Computed values

r2SCAN meta-GGA gives monoclinic TaBiBa2O6 (C2/m, No. 12) a minimum first-shell coordination distance d_min of Bi of 2.343 Å and a largest Bi–ligand distance in the first coordination shell of 2.346 Å.